First-principles data

When BaSnF4 (space group P4/nmm) is calculated with r2SCAN with independent particles and HSE06's gap, at 589 nm, the birefringence at 589 nm, if that lies below the direct gap is 0.081 and the refractive index at 589 nm, if that lies below the direct gap is 1.78.

We ran r2SCAN+rVV10 on PbCl2-type BaI$_2$ (remark: without LO-TO splitting) and found that its highest zone-center phonon is 111 cm⁻¹.